Simulation summary

At the r2SCAN ΔSCF on r2SCAN+rVV10 geometries level, a surface Rh atom (bonded to 9 Rh, and to F of the adsorbate; level with the adsorbate-free surface's top heavy atom; one of 2 alike) beside intact adsorbed TaF5 on clean (111) surface of rhodium (surface coverage 1.01 nm⁻²) (remark: its lab check passed, but had no case like this) shows a Rh 3d5/2 binding energy (referenced to the Fermi level, calibrated to one measured line) of 306.98 eV, a ΔBE(Rh 3d5/2) vs. the substrate peak of -0.24 eV, an initial-state part of BE(Rh 3d5/2) − BE(substrate Rh 3d5/2) of -0.27 eV and a Rh 3d5/2 final-state shift vs. the substrate line of 0.03 eV.